Calculated properties

* β-Si3N4(0001) surface with 6.0 NH2 and 6.0 NH groups per nm², surface N atom (bonded to 2 H and Si, and to Zr of the adsorbate; donating an H bond to N; level with the adsorbate-free surface's top heavy atom; one of 3 alike) beside the adsorbed product of the step N-H* + ZrCl4 → N-ZrCl3* + HCl, coverage 0.67 per nm²: HSE06 ΔSCF on r²SCAN+rVV10 geometries (remark: its lab check passed, but had no case like this; the product may have lower forms) core-level N 1s binding energy (from the vacuum level of the adsorbate-free surface, calibrated to one measured line) 402.22 eV, core-level N 1s binding-energy shift (relative to the substrate's own line) 1.78 eV
* OH-terminated α-cristobalite SiO2(101) bearing 4.9 single Si–OH groups per square nanometer, N atom (in C8H19HfN2; bonded to 2 C and Hf) of the adsorbed product of the step O-Hf(NEt2)3* → O-Hf(NEt2)(NEtCHMe)* + HNEt2 (earlier: Hf(NEt2)4 binds at O-H and loses NEt2 as HNEt2), coverage 0.61 per nm²: r²SCAN ΔSCF on r²SCAN+rVV10 geometries (remark: its lab check passed, but had no case like this; the product may have lower forms) core-level N 1s binding energy (from the vacuum level of the adsorbate-free surface, calibrated to one measured line) 402.33 eV